Formula & Space group & System & Functional & Remark & Result \\
\hline
GaAs & - & Co in an interstitial position, most favourable atomic arrangement for each defect charge & HSE06 & - & relaxation volume ΔV$_{rel}$ of the +1 charge state, Fermi energy at the valence band edge 7.0 Å³; relaxation volume of the defect with charge +1, electron chemical potential at the CBM 25.8 Å³; dE_f/dε_∥ ((001) biaxial strain, tension positive, charge state +1, E$_F$ = E$_{VBM}$) -36 meV/%; slope of defect formation energy vs. tensile strain, uniaxial stress along [110], charge +1, Fermi level at the valence band edge -18 meV/% \\
wurtzite-phase ZnO(0001) film with top and bottom RhAl(110) electrodes shorted together & - & 8 cation planes in the film, lattice mismatch taken up by straining the CsCl-type RhAl, sharp-interface monodomain model & r²SCAN+rVV10 & not checked against measurements; the electrode is strained by up to 6.0%; carriers spilled into the film in r2SCAN+rVV10, so barriers and fields reflect a pinned band edge, not the interface & out-of-plane E-field in the film (negative if depolarizing) 6.7 MV/cm \\
4H-SiC & P63mc & Ga on Si's site next to interstitial C, 4H polytype, charge 0, Cs symmetry, local vibrational mode: the only one, mainly a stretch of C-C & r²SCAN & - & mode kinetic energy fraction on the defect C 0.50; E$_{kin}$(atom)/E$_{kin}$(mode) for one C at 1.28 Å from the defect C 0.49; angle between the c axis and the displacement of the defect C atom 86 deg \\
fluorinated monoclinic ZrO$_2$(-111) surface at a F coverage of 18.0 nm⁻² & - & reaction Zr(dmae)2* + F* + Hdmae(g) → Zr(dmae)3* + HF(g) (dmae = 2-dimethylaminoethoxide) at a top Zr atom (originally bonded to 6 F; already out on the surface, 6.4 Å from its lattice site), rebuilt surface geometry, in-plane cell area 1.33 nm² & ωB97M-V//r²SCAN+rVV10 & not checked against measurements; crowded by its periodic images; includes a rearrangement of the surface; the surface has many rebuilt forms, and lower ones may exist; the surface is metastable, as it has a lower form & reaction energy for uptake of the ligand 0.08 eV \\
C on Si's site near the interface of SiO2 on the polar faces of 4H-SiC & - & 1.3 Å into the amorphous SiO2 from interface 2, the C face, (000-1), of 4H-SiC against SiO2, at a site bonded to 4 O & TASK & one site in one model; the same calculation in HSE06 missed its lab check & effective correlation energy U (negative for negative-U behavior), charge state +1 0.21 eV \\
monoclinic HfO$_2$ & - & As atom occupying an O lattice site, 3-fold O site, q = +5, relaxed to an off-site As_i–V_O-like geometry & PBEsol (partly with r²SCAN force constants) + T-matrix & not checked against measurements; the defect's scattering is probably a little low; a charged defect's resonance can depend on the cell's size; the host's anharmonic force constants fit less well than usual & lowest resonance frequency of phonon scattering from scattering phase shifts, sharp and broad resonances alike 1.8 THz \\
interstitial H in amorphous In-Ti oxide (In:Ti = 5:1) & - & 155-atom sample no. 3 & HSE06 & a learned potential made the glass; not checked against measurements; the RPA puts such levels lower in energy & (+1/-1) transition level below the conduction band minimum (most stable site for each charge state, hydride only for charge -1) -0.91 eV; (+1/-1) charge transition level below the conduction band minimum, between the most stable site of each charge state -0.49 eV \\
Al-site Ni at the [1-10] symmetric tilt Σ3 (112) grain boundary in CsCl-type IrAl & - & one solute per 0.88 nm² of boundary area & RPBE & not checked against measurements & Rice-Wang change in work of separation per solute atom, solute at its most stable site on either fracture surface (negative if embrittling) 0.89 eV \\
reaction Rh(EtCp)(CO)2* + O* → Rh(cyclo[C(CHCH3)CHCHCHCH])(CO)2* + OH* on Rh(111) precovered with 7.6 O per nm² & - & periodic surface cell of 1.57 square nanometres & harmonic transition-state theory on r²SCAN+rVV10//rev-vdW-DF2 & the same calculation in rev-vdW-DF2 missed its lab check on clean surfaces' barriers; the layer rearranges into a higher form than its reference, and a lower one may exist; the layer has a lower arrangement that the search missed; the search may have missed a lower arrangement of the layer; the slab's lower magnetic state isn't used; may be too fast, as any rise to the separated fragments isn't counted & log10 of the forward rate constant in site⁻¹ s⁻¹ at 200 °C and unit coverages 6.0; log10 of the forward rate constant in site⁻¹ s⁻¹ at 300 °C and unit coverages 7.1; log10 of the forward rate constant in site⁻¹ s⁻¹ at 400 °C and unit coverages 7.9 \\
β-Ga$_2$O$_3$ & C2/m & pair made of a Zn atom occupying a Ga lattice site and a Cl atom occupying an O lattice site, charge 0, on the O site with 3 Ga at 1.84 to 1.94 Å and the Ga site with 4 O at 1.84 to 1.87 Å, atom: O with 2 Ga at 1.81 to 1.87 Å and 1 Zn at 1.86 Å, 1.9 Å from the defect & r²SCAN & - & QTAIM atomic charge of O in the ground state -1.28 e; change in O Bader charge relative to the perfect crystal 0.02 e \\
exit-channel complex of the gas-phase SiH$_2$I$_2$ + In(CH$_3$)$_3$ → SiHI$_2$CH$_3$ + InH(CH$_3$)$_2$ ligand exchange & - & singlet spin state & ωB97X-D3(BJ) & - & Si–H distance (bond broken in the reaction) 3.07 Å; Mayer bond order (MBO) of the Si–H bond cleaved during the reaction 0.04; In–C distance (bond broken in the reaction) 3.96 Å; Mayer bond order (MBO) of the In–C bond cleaved during the reaction 0.00; Si–C separation for the bond created by the reaction 1.85 Å; Mayer bond order of the Si–C bond formed in the reaction 1.17 \\
oxidation of the Si-Si linkage in SiH$_2$(SiH$_3$)-SiH$_3$ (a molecular model of silicon) in aqueous media with H$_2$O$_2$ as the oxidant & - & 1 further explicit water, etchant at 1 mol/L, an alternative to the lowest path found, one-step oxidation & DLPNO-CCSD(T)/CBS//B3LYP-D4 plus ωB97M-V/SMD solvation & this method missed its lab check & Gibbs free energy of activation ΔG‡ at 25 °C for the greatest climb from the reactants or any previously reached minimum 152.2 kJ/mol \\
bare α-Al2O3(0001) & - & Ti atom (bonded to 4 O, and to 3 O of the surface) of intact adsorbed Ti(OMe)4, coverage 0.73 per nm² & r²SCAN ΔSCF on r²SCAN+rVV10 geometries & its lab check passed, but had no case like this; its calibration, in a metal, may not carry over; less sure, as electrons probably drifted into a level that the hole pulls down; less sure for a transition metal in a compound & Ti 2p3/2 binding energy (referenced to the vacuum level of the adsorbate-free surface, calibrated to one measured line) 463.49 eV \\
zircon-type HfSiO$_4$ & - & pair made of H in an interstitial position and an Y atom occupying a Hf lattice site, charge +1, spin 1/2, about C1 symmetry, nucleus: O with 1 Si at 1.60 Å, 1 Hf at 2.17 Å and 1 Y at 2.33 Å, 2.55 Å from the atom with the most spin & HSE06 & - & ¹⁷O A-tensor eigenvalue of smallest magnitude 5.24 MHz; ¹⁷O HFC principal value A$_{ii}$ (second largest in magnitude) 5.44 MHz; principal component of A(¹⁷O) with the largest absolute value -19.1 MHz; core-polarization contribution to the ¹⁷O isotropic hyperfine coupling constant 6.63 MHz \\
HfO$_2$/SiO$_2$ on strained Si$_{0.75}$Ge$_{0.25}$(001) lattice-matched in plane to Si & - & O atom (bonded to 2 Si at 1.62 to 1.63 Å with an angle of 149°; 2.7 Å from the defect's centre; at the Si0.75Ge0.25/SiO2 interface at the channel's lower face) at a Si dangling bond (backed by two Ge and one O) with added CH3 (charge 0; 1.1 Å into the amorphous SiO2 from the Si0.75Ge0.25/SiO2 interface at the channel's lower face) in a stack & PBEsol ΔSCF on HSE06 geometries & atoms' shifts narrowly missed their lab check; one small model of the interface; the alloy is an ordered stand-in & O 1s binding energy shift with respect to the same atom without the defect -0.10 eV; initial-state contribution to the O 1s core-level shift relative to the same atom without the defect -0.11 eV; screening part of the defect-induced O 1s core-level shift (same atom, with vs. without the defect) 0.01 eV \\
single oxygen vacancy near the interface between (100)-oriented orthorhombic Hf$_{0.5}$Zr$_{0.5}$O$_2$ and the amorphous Al$_2$O$_3$ beneath it & - & 0.8 Å into the orthorhombic Hf0.5Zr0.5O2 from interface 1, total charge +1, reaction: H in the O vacancy → the vacancy + H on a nearby anion & HISS & one path at one site in one model; a higher saddle may be missing; the products have a lower arrangement; not checked against measurements & E$_a$,rev 0.57 eV \\